Simulation summary

KPt2Al3 (P-3m1) / DFT (r2SCAN) / density ρ 6.67 g/cm3 / cohesive energy 4.53 eV atom⁻¹ / electronic density of states at the Fermi level N(EF) 0.382 per eV per atom
lithium calcium hexafluoroaluminate (P312) / DFT (r2SCAN) / density ρ 3.01 g/cm3 / E_compound − E_competing phases -18 meV/atom / cohesive energy 5.26 eV atom⁻¹ [expt.: LiCaAlF6 (colquiriite, P-31c): density = 2.95 g/cm³ (calculated from X-ray cell)]
Pb(OH)4 (Fdd2) / r2SCAN+rVV10 / density ρ 5.99 g/cm3 / E_compound − E_competing phases 38 meV/atom / cohesive energy 3.67 eV atom⁻¹
TlAgSe (P213) / r2SCAN+rVV10 / density ρ 8.14 g/cm3 / E_compound − E_competing phases 63 meV/atom / cohesive energy 2.98 eV atom⁻¹ [expt.: TlAgSe (TiNiSi type, Pnma): density = 8.93 g/cm³ (X-ray diffraction)]
Fe2NiGa inverse Heusler alloy / DFT (r2SCAN) / density ρ 8.52 g/cm3 / E_compound − E_competing phases 28 meV/atom / cohesive energy 4.39 eV atom⁻¹ / electronic density of states at the Fermi level N(EF) 0.41 per eV per atom
Cs2TiAl2As4 (P42/mcm) / r2SCAN+rVV10 / density ρ 4.29 g/cm3 / E_compound − E_competing phases 12 meV/atom / cohesive energy 3.69 eV atom⁻¹
Sr3Ti2Tc2O11 (Cmm2) / r2SCAN+U / density ρ 5.56 g/cm3 / E_compound − E_competing phases 34 meV/atom
TaRe2C2 (Cmcm) / DFT (r2SCAN) / density ρ 16.81 g/cm3 / cohesive energy 7.57 eV atom⁻¹ / electronic density of states at the Fermi level N(EF) 0.364 per eV per atom
Ba5Te4S (R-3m) / DFT (PBE) / density ρ 4.90 g/cm3 / E_compound − E_competing phases 20 meV/atom / cohesive energy 4.08 eV atom⁻¹
Ni2HfS4 (C2/m) / r2SCAN+rVV10 / density ρ 5.82 g/cm3 / cohesive energy 5.11 eV atom⁻¹
RbErBeO3 (P63/mmc) / DFT (r2SCAN) / density ρ 6.10 g/cm3 / E_compound − E_competing phases 83 meV/atom
TiAs2 (Pnma) / DFT (r2SCAN) / density ρ 6.50 g/cm3 / E_compound − E_competing phases 20 meV/atom / cohesive energy 4.16 eV atom⁻¹ / electronic density of states at the Fermi level N(EF) 0.19 per eV per atom
Mn3GaC (R-3m) / DFT (PBE) / density ρ 7.30 g/cm3 / E_compound − E_competing phases 3 meV/atom / cohesive energy 4.55 eV atom⁻¹ / electronic density of states at the Fermi level N(EF) 0.74 per eV per atom
Ba2Eu2ON2 (I4/mmm) / r2SCAN+rVV10 / density ρ 7.04 g/cm3 / E_compound − E_competing phases 406 meV/atom / cohesive energy 4.25 eV atom⁻¹ / electronic density of states at the Fermi level N(EF) 0.62 per eV per atom
Ta4Ir7Si6 (Im-3m), non-spin-polarized / DFT (PBE) / density ρ 14.59 g/cm3 / cohesive energy 7.05 eV atom⁻¹ / electronic density of states at the Fermi level N(EF) 1.28 per eV per atom
FeSi2S5 (C2221) / DFT (r2SCAN) / density ρ 2.65 g/cm3 / E_compound − E_competing phases 33 meV/atom / cohesive energy 4.27 eV atom⁻¹
MnPdSi (P-62m) / DFT (PBE) / density ρ 7.43 g/cm3 / E_compound − E_competing phases 100 meV/atom / cohesive energy 4.48 eV atom⁻¹ / electronic density of states at the Fermi level N(EF) 0.39 per eV per atom
Lu2SnTe4 (C2/m) / r2SCAN+rVV10 / density ρ 6.98 g/cm3 / E_compound − E_competing phases 37 meV/atom / cohesive energy 4.39 eV atom⁻¹
K2BaW2O8 (R-3m) / DFT (r2SCAN) / density ρ 5.24 g/cm3 / E_compound − E_competing phases 1 meV/atom / cohesive energy 5.87 eV atom⁻¹
magnesium metagermanate perovskite, non-spin-polarized / r2SCAN+U / density ρ 4.99 g/cm3 [expt.: MgGeO3 (ilmenite, R-3): density = 4.97 g/cm³]
magnesium hafnate (R-3) / r2SCAN+rVV10 / density ρ 7.33 g/cm3 / E_compound − E_competing phases 65 meV/atom / cohesive energy 6.87 eV atom⁻¹
Rb4Fe3Cl12 (R-3m) / r2SCAN+U+rVV10 / density ρ 3.16 g/cm3 / E_compound − E_competing phases 0 meV/atom
CuAlSiTe4 (I-4) / r2SCAN+rVV10 / density ρ 5.24 g/cm3 / E_compound − E_competing phases 21 meV/atom / cohesive energy 3.49 eV atom⁻¹ [expt.: CuAlSiTe4 (tetragonal): density = 4.86 g/cm³ (calculated from X-ray cell)]
DyAgAs2 (P4/nmm) / DFT (r2SCAN) / density ρ 8.57 g/cm3 / E_compound − E_competing phases 48 meV/atom / electronic density of states at the Fermi level N(EF) 0.18 per eV per atom
YCuB4 (Cmmm) / DFT (PBE) / density ρ 5.41 g/cm3 / E_compound − E_competing phases 129 meV/atom / cohesive energy 5.82 eV atom⁻¹ / electronic density of states at the Fermi level N(EF) 0.41 per eV per atom
Tl2PdI4Br2 (P21/c) / r2SCAN+rVV10 / density ρ 6.38 g/cm3 / E_compound − E_competing phases 36 meV/atom / cohesive energy 2.47 eV atom⁻¹
K2HgBr4 (Pbam) / r2SCAN+rVV10 / density ρ 4.34 g/cm3 / cohesive energy 2.59 eV atom⁻¹
triclinic NaTiSi2O6 / r2SCAN+U / density ρ 3.35 g/cm3 / E_compound − E_competing phases -59 meV/atom
Ca2Fe3Sb2O12 (C2/m) / r2SCAN+U / density ρ 4.58 g/cm3 / E_compound − E_competing phases 79 meV/atom
sodium manganese dioxide (I41/amd) / r2SCAN+U+rVV10 / density ρ 4.35 g/cm3 [expt.: NaMnO2 (β, Pmmn): density = 4.2 g/cm³]
CsRbPdI4 (I-4m2) / r2SCAN+rVV10 / density ρ 4.23 g/cm3 / E_compound − E_competing phases 33 meV/atom / cohesive energy 2.78 eV atom⁻¹
Cu4TiS4 (I-42m) / DFT (PBE) / density ρ 4.51 g/cm3 / E_compound − E_competing phases -56 meV/atom / cohesive energy 4.13 eV atom⁻¹